With HSE06, we obtain for BaKO₄V (Pnma) a calculated energy gap of 5.64 eV. Calculations on Br₂CdSb₂ (R3̄m) (no spin) with rev-vdW-DF2 yield a mass density of 5.28 g/cm³.